{"formula": "RbLiBaCl₄", "sg": "P2₁/m", "xc": "r2SCAN+rVV10", "electric field gradient Vzz at Rb [×10²¹ V/m²]": -3.94, "quadrupole asymmetry parameter for rubidium": 0.57, "absolute value of eQV_zz/h at the rubidium nucleus [MHz]": 12.7, "frequency of the uppermost Rb NQR line [MHz]": 6.68, "electric field gradient Vzz at Li [×10²¹ V/m²]": -0.039, "quadrupole asymmetry parameter for lithium": 0.65}
{"formula": "paracostibite cobalt antimony sulfide", "xc": "r²SCAN", "electric field gradient Vzz at Co [×10²¹ V/m²]": -2.83, "quadrupole asymmetry parameter for cobalt": 0.63, "absolute value of eQV_zz/h at the cobalt nucleus [MHz]": 28.8, "frequency of the uppermost Co NQR line [MHz]": 5.91, "electric field gradient Vzz at Sb [×10²¹ V/m²]": 36.0, "quadrupole asymmetry parameter for antimony": 0.13}
{"formula": "BaRh₄As₂", "sg": "P4₂/mnm", "xc": "r²SCAN", "electric field gradient Vzz at Ba [×10²¹ V/m²]": -9.71, "quadrupole asymmetry parameter for barium": 0.57, "absolute value of eQV_zz/h at the barium nucleus [MHz]": 55.4, "frequency of the uppermost Ba NQR line [MHz]": 29.2, "electric field gradient Vzz at Rh [×10²¹ V/m²]": -3.56, "quadrupole asymmetry parameter for rhodium": 0.40}
{"formula": "Ba₂PdAg", "sg": "P2₁/m", "xc": "r²SCAN", "electric field gradient Vzz at Pd [×10²¹ V/m²]": 4.99, "quadrupole asymmetry parameter for palladium": 0.11, "absolute value of eQV_zz/h at the palladium nucleus [MHz]": 79.7, "frequency of the uppermost Pd NQR line [MHz]": 23.8, "electric field gradient Vzz at Ag [×10²¹ V/m²]": 8.06, "quadrupole asymmetry parameter for silver": 0.48}
{"formula": "CaAg₁₁Zn", "sg": "C2/m", "xc": "r²SCAN", "electric field gradient Vzz at Ca [×10²¹ V/m²]": -0.10, "quadrupole asymmetry parameter for calcium": 0.81, "absolute value of eQV_zz/h at the calcium nucleus [MHz]": 0.099, "frequency of the uppermost Ca NQR line [MHz]": 0.020, "electric field gradient Vzz at Zn [×10²¹ V/m²]": -4.77, "quadrupole asymmetry parameter for zinc": 0.25}
{"formula": "Li3Y3TiTe8", "sg": "R-3m", "xc": "r2SCAN+rVV10", "electric field gradient Vzz at Li [×10²¹ V/m²]": 0.01, "quadrupole asymmetry parameter for lithium": 0.93, "absolute value of eQV_zz/h at the lithium nucleus [MHz]": 0.0095, "frequency of the uppermost Li NQR line [MHz]": 0.0054, "electric field gradient Vzz at Y [×10²¹ V/m²]": -0.75, "quadrupole asymmetry parameter for yttrium": 0.59}
{"formula": "Ta₂V₄Ga₃C₃", "sg": "C2/c", "xc": "r²SCAN", "electric field gradient Vzz at Ta [×10²¹ V/m²]": 6.90, "quadrupole asymmetry parameter for tantalum": 0.13, "absolute value of eQV_zz/h at the tantalum nucleus [MHz]": 529, "frequency of the uppermost Ta NQR line [MHz]": 113}
{"formula": "Zn₂FeTa₂O₈", "sg": "C2/c", "xc": "r2SCAN+U", "electric field gradient Vzz at Ta [×10²¹ V/m²]": 8.76, "quadrupole asymmetry parameter for tantalum": 0.65, "absolute value of eQV_zz/h at the tantalum nucleus [MHz]": 672, "frequency of the uppermost Ta NQR line [MHz]": 137}
{"formula": "Pr₂Ga", "sg": "Pnma", "xc": "r²SCAN", "electric field gradient Vzz at Ga [×10²¹ V/m²]": 2.06, "quadrupole asymmetry parameter for gallium": 0.98, "absolute value of eQV_zz/h at the gallium nucleus [MHz]": 8.53, "frequency of the uppermost Ga NQR line [MHz]": 4.90}
{"formula": "CoCuGe", "sg": "P4/nmm", "xc": "r²SCAN", "electric field gradient Vzz at Co [×10²¹ V/m²]": 0.65, "quadrupole asymmetry parameter for cobalt": 0.00, "absolute value of eQV_zz/h at the cobalt nucleus [MHz]": 6.61, "frequency of the uppermost Co NQR line [MHz]": 1.42, "electric field gradient Vzz at Cu [×10²¹ V/m²]": -3.06, "quadrupole asymmetry parameter for copper": 0.00}
{"formula": "YNi₂IrB", "sg": "P4/mmm", "xc": "r²SCAN", "electric field gradient Vzz at Y [×10²¹ V/m²]": 7.12, "quadrupole asymmetry parameter for yttrium": 0.00, "electric field gradient Vzz at Ni [×10²¹ V/m²]": -2.02, "quadrupole asymmetry parameter for nickel": 0.54, "absolute value of eQV_zz/h at the nickel nucleus [MHz]": 7.89, "frequency of the uppermost Ni NQR line [MHz]": 4.13}
{"formula": "CaYPd₆", "sg": "P4/mmm", "xc": "r²SCAN", "electric field gradient Vzz at Ca [×10²¹ V/m²]": 0.09, "quadrupole asymmetry parameter for calcium": 0.00, "absolute value of eQV_zz/h at the calcium nucleus [MHz]": 0.093, "frequency of the uppermost Ca NQR line [MHz]": 0.020, "electric field gradient Vzz at Y [×10²¹ V/m²]": -0.18, "quadrupole asymmetry parameter for yttrium": 0.00}
{"formula": "ScB₁₂H₁₂", "sg": "C2/c", "xc": "r²SCAN", "electric field gradient Vzz at Sc [×10²¹ V/m²]": -3.97, "quadrupole asymmetry parameter for scandium": 0.23, "absolute value of eQV_zz/h at the scandium nucleus [MHz]": 21.1, "frequency of the uppermost Sc NQR line [MHz]": 4.50}
{"formula": "Sc2PtIn8", "sg": "P4/mmm", "xc": "r²SCAN", "electric field gradient Vzz at Sc [×10²¹ V/m²]": -0.06, "quadrupole asymmetry parameter for scandium": 0.00, "absolute value of eQV_zz/h at the scandium nucleus [MHz]": 0.322, "frequency of the uppermost Sc NQR line [MHz]": 0.069}
{"formula": "Ge₂SiF₈", "sg": "C2/m", "xc": "r2SCAN+rVV10", "electric field gradient Vzz at Ge [×10²¹ V/m²]": -18.9, "quadrupole asymmetry parameter for germanium": 0.09, "absolute value of eQV_zz/h at the germanium nucleus [MHz]": 89.7, "frequency of the uppermost Ge NQR line [MHz]": 14.9, "electric field gradient Vzz at Si [×10²¹ V/m²]": -0.58, "quadrupole asymmetry parameter for silicon": 0.15}
{"formula": "Sc₄GeP₂", "sg": "Cmcm", "xc": "r²SCAN", "electric field gradient Vzz at Ge [×10²¹ V/m²]": 6.63, "quadrupole asymmetry parameter for germanium": 0.88, "absolute value of eQV_zz/h at the germanium nucleus [MHz]": 31.4, "frequency of the uppermost Ge NQR line [MHz]": 4.90, "electric field gradient Vzz at P [×10²¹ V/m²]": -0.75, "quadrupole asymmetry parameter for phosphorus": 0.28}